Calculations on the reaction O-H* + Zr(NMe2)4 → O-Zr(NMe2)3* + HNMe2 (Zr(NMe2)4 = tetrakis(dimethylamido)zirconium) at a full inhibitor layer of bis(dimethylamino)dimethylsilane (bound by SiMe2(NMe2)2 + H* → SiC4H12N* + C2H7N; 2.1 per nm²) on amorphous SiO2 with 4.1 OH/nm² (1.45 nm² surface unit cell) with rev-vdW-DF2//r2SCAN+rVV10 (remark: not checked against measurements; one patch of a glass that a learned potential made; the slab has a lower form) yield an energy of the transition state with respect to the separated reactants of 0.04 eV, an E_TS − E_IS, with the adsorbed state as initial state (IS) of 0.68 eV, a reaction energy before product desorption, relative to the separated reactants of -0.92 eV and a reaction energy from the separated reactants to the separated products of -0.59 eV.